DFT results

[r²SCAN+rVV10] C2H6CsF2Ga (C2/c): per-atom electron population of the occupied Cs(5p) states = 6.0, normalized first moment of the occupied Cs 5p projected density of states about the VBM = -6.17 eV, per-atom electron population of the occupied Ga(4s) states = 0.7, normalized first moment of the occupied Ga 4s projected density of states about the VBM = -4.56 eV, per-atom electron population of the occupied Ga(4p) states = 1.0, normalized first moment of the occupied Ga 4p projected density of states about the VBM = -3.32 eV
[r²SCAN+U] CeVF₆ (No. 12): per-atom electron population of the occupied F(2p) states = 5.5, normalized first moment of the occupied F 2p projected density of states about the VBM = -5.56 eV
[r²SCAN+rVV10] ordered TaTe₁.₅S₀.₅ (No. 2): per-atom electron population of the occupied S(3p) states = 4.4, sulfur 3p band centre (filled states only, Fermi level at zero) = -4.26 eV
[r²SCAN+U+rVV10] Mn₃GeBr₈ (No. 166): per-atom electron population of the occupied Mn(3d) states = 5.2, normalized first moment of the occupied Mn 3d projected density of states about the VBM = -3.68 eV, per-atom electron population of the occupied Ge(4s) states = 2.0, normalized first moment of the occupied Ge 4s projected density of states about the VBM = -6.10 eV, per-atom electron population of the occupied Ge(4p) states = 1.7, per-atom electron population of the occupied Br(4p) states = 5.5
[r²SCAN] Mg₂Au₅Al (No. 55): per-atom electron population of the occupied Au(5d) states = 9.7, gold 5d band centre (filled states only, Fermi level at zero) = -5.16 eV, per-atom electron population of the occupied Al(3p) states = 2.8, aluminum 3p band centre (filled states only, Fermi level at zero) = -4.45 eV
[r²SCAN+rVV10] RbUOSe₂ (No. 11): per-atom electron population of the occupied O(2p) states = 4.4, normalized first moment of the occupied O 2p projected density of states about the VBM = -3.73 eV, per-atom electron population of the occupied Se(4p) states = 4.5, normalized first moment of the occupied Se 4p projected density of states about the VBM = -1.74 eV
[r²SCAN+rVV10] C4H6N4O7 (P-1): per-atom electron population of the occupied N(2p) states = 2.4, normalized first moment of the occupied N 2p projected density of states about the VBM = -6.99 eV
[r²SCAN+rVV10] RbNa₂YI₆ (No. 5): per-atom electron population of the occupied Rb(4p) states = 6.0, normalized first moment of the occupied Rb 4p projected density of states about the VBM = -9.66 eV, per-atom electron population of the occupied Y(4d) states = 1.7, per-atom electron population of the occupied I(5p) states = 5.5, normalized first moment of the occupied I 5p projected density of states about the VBM = -1.16 eV